DFT results

Q: What does DFT-PBE give for the (110) surface of LaB6 in Pm-3m (14.7 Å film)?
A: The work function Φ is 4.92 eV.
As measured, the (110) surface of LaB6 (Pm-3m) has a work function of 2.5 eV (single crystal, (110) face, 298 K, clean, photoelectron spectroscopy).

Task: estimate the HSE06@PBE result for β-Si3N4 in P63/m.
Answer: calculated bandgap 5.80 eV
Measurements on Si3N4 (amorphous) find a band gap of 5.0 eV (stoichiometric).

Task: estimate the PBE+D3(BJ) result for a neutral Lu vacancy in RbLuSe2 in R-3m (28-atom cell) (remark: doubtful: the moment doesn't fit the electron count, so bands are partly filled on this k-mesh).
Answer: net spin magnetic moment per cell 2.135 μB and maximum spin magnetic moment on a single atom 0.306 μB

Q: What does r²SCAN+rVV10 give for a sheet of MoNbSe4 in Cm (number of layers: 2)?
A: The density of electronic states g(E) within roughly 0.2 eV on either side of the Fermi level is 0.550 states/eV per atom.

Task: estimate the DFT-PBEsol result for a molybdenum dopant on a tantalum site in Al2TaTi in Cmmm (1 in every 9 substituted).
Answer: lattice parameter along the a axis 5.582 Å, lattice constant b 8.166 Å, unit-cell parameter c 2.798 Å, avg. dopant–NN distance (12 neighbors) 2.808 Å and volume change per atom -0.584 %

Task: estimate the r²SCAN+D3(BJ) result for a (11-20) film of Ag (thickness ~7 Å, Au replacing the outermost Ag atoms) (remark: doubtful: the k-mesh, or the interpolation on it, may be too coarse).
Answer: density of electronic states g(E) within roughly 0.2 eV on either side of the Fermi level 0.238 states/eV per atom

Q: What does PBE+D3 give for a sheet of BiSbS2I2 in Pmn21 (1-layer)?
A: The conduction-band effective mass is 0.26 m₀.

Task: estimate the DFT-r2SCAN result for AlGa2InO6 in Cm.
Answer: calculated bandgap 2.88 eV

Q: What does MACE-MPA-0 (machine-learned potential) give for neutral molybdenum on the tungsten site (site 1 of 2) in a sheet of MoW2S6 (27-atom simulation cell, with respect to the elemental phases)?
A: The formation enthalpy is -0.12 eV.

Task: estimate the DFT-r2SCAN result for the 1T-PdTe2 (10-10) surface (7.1 Å thick film) (remark: doubtful: it includes the strain energy of another functional's geometry).
Answer: surface energy σ 0.30 J/m2

Task: estimate the PBEsol+D3 result for a sheet of ordered In0.75Ga0.25Se in Cm (number of layers: 2) (remark: doubtful).
Answer: electron affinity (EA) 4.75 eV

Task: estimate the DFT-r2SCAN result for the Lu2O3 (0001) surface in P-3m1 (5.6 Å thick film).
Answer: electron affinity (EA) 2.56 eV
Experimentally, Lu2O3 (Ia-3) has an electron affinity of 2 eV.